tricarbonyl(1,3-cyclohexadiene)ruthenium adsorbed on Ru(0001), with a full layer of H in fcc hollows, coverage 0.99 per nm², intact
functional: r2SCAN+rVV10
q$_{ads}$ (Bader, net): -0.01 e
work function shift upon adsorption: -0.12 eV